{"formula": "CO₂ (carbon dioxide)", "sg": "No. 136", "case": "at 1.5 GPa", "xc": "revTPSS", "remark": "doubtful", "hole mass (harmonic mean over directions) [m_e]": 2.833}
{"formula": "Be₂F₃I", "sg": "No. 8", "case": "+0.5% uniaxial deformation along [010]", "xc": "DD-RSH-CAM", "calculated smallest direct gap [eV]": 8.521}
{"formula": "ScCsSe2O8", "sg": "P-3m1", "case": "on the lattice of ScTlSe2O8", "xc": "HSE06", "calculated smallest direct gap [eV]": 5.939, "median energy of the optical transitions [eV]": 12.28}
{"formula": "V₅Co", "sg": "No. 65", "case": "(001)-plane biaxial strain: +0.75%", "xc": "PBEsol", "volume [Å³ per atom]": 12.4}
{"formula": "Cs₂FeBrF₆", "sg": "No. 139", "xc": "HSE06", "calculated band gap [eV]": 3.18}
{"formula": "Ta₅Mo₂", "sg": "No. 12", "xc": "HSE06", "calculated band gap [eV]": 0.00}
{"formula": "ordered Sc₀.₅Ga₂.₅BN₄", "sg": "No. 156", "xc": "HSE06", "calculated smallest direct gap [eV]": 3.520, "hole mass (harmonic mean over directions) [m_e]": 0.722}
{"formula": "Cs2KCrF6", "sg": "Fm-3m", "xc": "HSE06", "shear modulus (Hill average) [GPa]": 18.03, "Young's modulus (Hill average) [GPa]": 46.27, "elastic constant C11 [GPa]": 66.51, "elastic constant C12 [GPa]": 20.03, "elastic constant C44 [GPa]": 15.21, "largest spin moment on one atom [μB]": 2.589}
{"formula": "La₃Au₃Bi₂AsH₃", "sg": "No. 146", "xc": "PET-MAD-S 1.6 (machine-learned potential)", "remark": "without LO-TO splitting", "highest zone-center phonon frequency [cm⁻¹]": 1334}
{"formula": "NiTa₂F₁₂", "sg": "No. 2", "xc": "PBEsol+DMFT", "largest lasting moment of a d shell in the paramagnet [μB]": 1.927, "largest instantaneous moment of a d shell [μB]": 1.946}
{"formula": "Cs₂SnPbSe₆", "sg": "No. 1", "case": "(001)-plane biaxial strain: -1%", "xc": "r²SCAN", "volume [Å³ per atom]": 36.5}
{"formula": "KCaTi₂O₆", "sg": "No. 123", "xc": "SevenNet-0 (machine-learned potential)", "lowest optical phonon at the zone centre (negative if imaginary) [cm⁻¹]": -142.3}
{"formula": "TaW3S4Se4", "sg": "Imm2", "case": "-2.4% biaxial strain in the (010) plane", "xc": "rVV10", "volume [Å³ per atom]": 19.7}
{"formula": "Y₂Co₂O₅", "sg": "No. 84", "xc": "PET-OMat-S (machine-learned potential)", "elastic constant C44 [GPa]": 25.05, "Poisson's ratio (Hill average)": 0.316, "longitudinal speed of sound in a polycrystal [km/s]": 5.375, "transverse speed of sound in a polycrystal [km/s]": 2.786, "elastic Debye temperature [K]": 408.0}
{"formula": "Ta₃MoN₂", "sg": "No. 156", "xc": "revTPSS", "density of states within about 0.4 eV of the Fermi level [states/eV per atom]": 0.520}
{"formula": "YFe₂Ge₂", "sg": "No. 139", "case": "constrained to the YPt₂Ge₂ lattice", "xc": "r²SCAN+rVV10", "density of states within about 0.2 eV of the Fermi level [states/eV per atom]": 0.726, "spin polarisation near the Fermi level [%]": -55.55, "largest spin moment on one atom [μB]": 2.805}
{"formula": "Cu6Ge", "sg": "R-3m", "case": "at 2 GPa", "xc": "SevenNet-0 (machine-learned potential)", "volume [Å³ per atom]": 12.2}
{"formula": "MgCd₂Sn₂S₅", "sg": "No. 166", "xc": "HSE06", "calculated band gap [eV]": 0.83}
{"formula": "TiNbSn₂As₂", "sg": "No. 99", "case": "(001)-plane biaxial strain: +4.5%", "xc": "LAK", "density of states within about 0.2 eV of the Fermi level [states/eV per atom]": 0.427}
{"formula": "Fe₂Rh₅Si", "sg": "No. 55", "xc": "BEEF-vdW", "density of states within about 0.4 eV of the Fermi level [states/eV per atom]": 0.836, "spin polarisation near the Fermi level [%]": -4.57, "largest spin moment on one atom [μB]": 3.177}
{"formula": "Au₂CdGeS₃Se", "sg": "No. 8", "xc": "PBEsol", "calculated smallest direct gap [eV]": 0.477}
{"formula": "PtPd₂Al", "sg": "No. 69", "case": "-1% uniaxial deformation along [100]", "xc": "r²SCAN-L", "calculated band gap [eV]": 0.00}
{"formula": "TiNb₂WCo₂", "sg": "No. 107", "xc": "HISS", "density of states within about 0.4 eV of the Fermi level [states/eV per atom]": 0.593}
{"formula": "SrMn₂N₃", "sg": "No. 63", "xc": "PET-OMat-S (machine-learned potential)", "formation energy [eV per atom]": -0.58}